First-principles data

With ωB97X-D3(BJ), we obtain for gaseous Ga(OH)2⁻ (singlet, anion of: dihydroxogallium) a zero-point energy of 0.696 eV, a lowest harmonic vibrational frequency of 208 cm-1 and a highest harmonic frequency of 3886 cm-1. With r2SCAN meta-GGA, we obtain for an H-occupied O vacancy in amorphous Ga-Zn oxide with Ga:Zn = 1:1 (charge +1, with H bonded to Ga at 1.67 Å, Ga at 1.73 Å, and 2.60 Å from the nearest O) (remark: a learned potential made the glass; this method's wavenumbers just missed their lab check) a highest-frequency H vibrational mode (harmonic) of 1619 cm-1 and a q_Bader(H) of -0.46 e. Calculations on Sb_Si in β-silicon nitride (charge 0, spin 1/2, about Cs symmetry, nucleus: N with 3 Si at 1.75 Å, 2.92 Å from the atom with the most spin) with HSE06 hybrid DFT (remark: this charge is never the stable one) yield a ¹⁴N HFC principal value Aii (lowest in magnitude) of 5.70 MHz, an intermediate-magnitude principal value of the ¹⁴N hyperfine tensor of 5.72 MHz, a ¹⁴N HFC tensor principal value of greatest magnitude of 10.5 MHz and a core-polarization contribution to the ¹⁴N isotropic hyperfine coupling constant of -1.34 MHz. Calculations on Y/V co-substituted ZrO₂ (monoclinic, P21/c) with cation fractions of 3.12% and 3.12%, respectively (stress-free, one quasi-random Zr30YVO64 cell) with r2SCAN+rVV10 yield a mean strain-clamped static permittivity, electronic plus ionic of 21.1, a minimum principal value of the static relative permittivity tensor at fixed strain of 16.7, an intermediate principal static dielectric constant (strain-clamped) of 22.2 and a largest principal static εr at constant strain of 24.2.